First-principles data

Formula & System & Functional & Result \\
\hline
Ti(OMe)4 adsorbed on fluorinated α-Al2O3(0001), with 15.3 bridging F per nm² & molecularly adsorbed at 0.73 per nm² & r²SCAN+rVV10 & closest nonbonded contact between adsorbate Ti and surface F 3.23 Å; largest Δr(Ti–O) upon adsorption 0.021 Å \\
TiCl4 adsorbed on fluorinated MgO(111), with 13.1 bridging F per nm² & coverage 1.09 per nm², intact & r²SCAN+rVV10 & closest nonbonded contact between adsorbate Ti and surface F 3.57 Å; largest Δr(Ti–Cl) upon adsorption 0.002 Å \\